rhombohedral Mn3GaC (R-3m) was studied in DFT-PBE, where its ΔH_f equals -0.10 eV/atom.
BiAsTeS2 (P21/c) was studied in DFT (r2SCAN), where its ΔH_f equals -0.21 eV/atom.
Within hybrid DFT (HSE06), Na2AgAlP2 (Ibam) is found to have a ΔH_f of -0.52 eV/atom.
orthorhombic WO2I2 (Imm2) was studied in r2SCAN+rVV10, where its ΔH_f equals -1.35 eV/atom.
Within DFT (r2SCAN), Al2SiO2N2 (P21/m) is found to have a ΔH_f of -2.21 eV/atom.
monoclinic Be3HCl5 (Cc) was studied in r2SCAN+rVV10, where its ΔH_f equals -1.37 eV/atom.
monoclinic CoVO3F (Pc) was studied in r2SCAN+U, where its ΔH_f equals -2.15 eV/atom.
hexagonal ZrReSi (P-62m) was studied in DFT (r2SCAN), where its ΔH_f equals -0.83 eV/atom.
Within DFT-PBE, orthorhombic BaFeO2F (C222_1) is found to have a ΔH_f of -2.41 eV/atom.
In the lab, AgBiS2 (phase not stated) shows a formation enthalpy of -118.6 kJ/mol (298 K, EMF). Within DFT (r2SCAN), AgBiS2 (P3121) is found to have a ΔH_f of -0.32 eV/atom.
Hf2IrGe (Amm2) was studied in DFT (r2SCAN), where its ΔH_f equals -0.88 eV/atom.
ThSe2 (P-62m) was studied in r2SCAN+rVV10, where its ΔH_f equals -2.03 eV/atom.
tetragonal LiYSe2 (I4_1/amd) was studied in r2SCAN+D4, where its ΔH_f equals -1.95 eV/atom.
Within hybrid DFT (HSE06), trigonal MgNiO(OH)F (P3m1) is found to have a ΔH_f of -2.15 eV/atom.
tetragonal AgFeBr4 (P-42c) was studied in r2SCAN+U+rVV10, where its ΔH_f equals -0.55 eV/atom.
Within DFT (r2SCAN), monoclinic ThSc2Hf6 (C2/m) (without spin polarization) is found to have a ΔH_f of 0.07 eV/atom.
tetragonal CuMnSeI (P4/nmm) was studied in DFT-PBE, where its ΔH_f equals -0.33 eV/atom.
hexagonal Mn2OsBe3 (P6_3/mmc) was studied in DFT (r2SCAN), where its ΔH_f equals -0.16 eV/atom.
orthorhombic MgMnF4 (Pnc2) was studied in r2SCAN+U+rVV10, where its ΔH_f equals -3.39 eV/atom.
Within DFT (r2SCAN), olivine-type Mg2SiS4 is found to have a ΔH_f of -1.33 eV/atom.
Within DFT-PBE, monoclinic Mg(IO3)2 (P2_1) is found to have a ΔH_f of -0.90 eV/atom.
Within r2SCAN+U+rVV10, tetragonal K2NiCl5 (P4/mmm) is found to have a ΔH_f of -1.46 eV/atom.
Within DFT-PBE, cubic RbAlO2 (Fd-3m) is found to have a ΔH_f of -2.49 eV/atom.
tetragonal CsV2As2 (I4/mmm) (without spin polarization) was studied in r2SCAN+rVV10, where its ΔH_f equals -0.50 eV/atom.
triclinic CaMo2O7 (P-1) was studied in DFT (r2SCAN), where its ΔH_f equals -2.41 eV/atom.
Within DFT (r2SCAN), hexagonal MgFe3Ni3P4 (P-6m2) is found to have a ΔH_f of -0.49 eV/atom.
monoclinic CaZr3Co2Si4 (Cm) was studied in DFT (r2SCAN), where its ΔH_f equals -0.72 eV/atom.
Within DFT-PBE, hexagonal MnNiAs (P6_3mc) is found to have a ΔH_f of -0.19 eV/atom.
Experimentally, BaCl2Ba(OH)2(H2O)4 (phase not stated) has a formation enthalpy of -3037.6 kJ/mol (298 K). Ba(OH)Cl·2H2O (P4/nmm) was studied in r2SCAN+rVV10, where its ΔH_f equals -1.63 eV/atom.
trigonal Li3Mn2Cr3S8 (P-3m1) was studied in r2SCAN+rVV10, where its ΔH_f equals -1.23 eV/atom.
Within DFT (r2SCAN), orthorhombic UWB4 (Pbam) is found to have a ΔH_f of -0.54 eV/atom.
Within DFT (r2SCAN), KTlI2 (Cm) is found to have a ΔH_f of -1.20 eV/atom.